Simulation summary

Cr₂CN (P6̄m2), periodic 1/1 multilayer; LDA; electronic density of states near the Fermi level (within about 0.4 eV) 0.520 states/eV per atom
TiWCoAg (Pm); HSE06; electronic density of states near the Fermi level (within about 0.4 eV) 0.426 states/eV per atom
TiNbPd₄Al₂ (P3̄m1), periodic 2/2 multilayer; PBEsol; E_form -0.60 eV atom⁻¹
ZrTiO4 (Pmmm), 1 + 1 superlattice; HSE06; average distance between Zr and its 6 nearest neighbours 2.062 Å